Calculated properties

ωB97M-V/C-PCM//B3LYP-D4 run on the aqueous cleavage of the Sc-O bond of Sc(OH)2(H2O)-OSi(OH)3 (a cluster model of a silicate of Sc) by H2O2 (keeping its O-O bond), 3 further explicit waters, etchant at 1 mol/L, an alternative to the lowest path found, a path on which the metal first binds the new group (remark: this method missed its lab check; rough, as a constrained structure stands in for a saddle; the metal has fewer neighbors than in many solids, so may react far more easily than its film; the metal may hold too few waters; ωB97M-V's barriers on metals are below measured ones; forms with a further bridge, which can be much lower, were left out) finished: Gibbs energy barrier at 25 °C (largest rise from the reactants or any minimum reached first) = 61.8 kJ/mol
PBE0-D3(BJ)/SMD//B3LYP-D4 run on water-only wet etch step on an oxidized Hf nitride surface (cluster Hf(OH)₃-NHHf(OH)₃, Hf-N bond hydrolyzed), 3 further explicit waters, in pure water, hydrolysis (remark: this method missed its lab check; the metal has fewer neighbors than in many solids, so may react far more easily than its film; the metal may hold too few waters; ωB97M-V's barriers on metals are below measured ones; forms with a further bridge, which can be much lower, were left out) finished: Gibbs energy barrier at 25 °C (largest rise from the reactants or any minimum reached first) = 61.7 kJ/mol, log10 of the Eyring rate per bond in s⁻¹ (25 °C, in pure water) = 2.0
DLPNO-CCSD(T)/CBS//B3LYP-D4 plus ωB97M-V/SMD solvation run on aqueous cleavage of the Si-C bond of SiF3-CH=CH2 (a cluster model of a low-k film, as made or after a plasma) by F⁻, 3 further explicit waters, etchant at 1 mol/L, an alternative to the lowest path found, associative path (remark: this method missed its lab check; rough, as a constrained structure stands in for a saddle) finished: Gibbs energy barrier at 25 °C (largest rise from the reactants or any minimum reached first) = 127.1 kJ/mol
ωB97M-V/SMD//B3LYP-D4 run on attack of HF₂⁻(aq) that breaks the Sn–O bond of Sn(OH)₃-OSi(OH)₃ (a cluster representing tin silicate), 3 further explicit waters, etchant at 1 mol/L, a path on which the metal first binds the new group (remark: this method missed its lab check; the metal has fewer neighbors than in many solids, so may react far more easily than its film; the metal may hold too few waters; ωB97M-V's barriers on metals are below measured ones; forms with a further bridge, which can be much lower, were left out) finished: Gibbs energy barrier at 25 °C (largest rise from the reactants or any minimum reached first) = 46.0 kJ/mol, log10 of the Eyring rate per bond in s⁻¹ (25 °C, 1 mol/L of etchant) = 4.7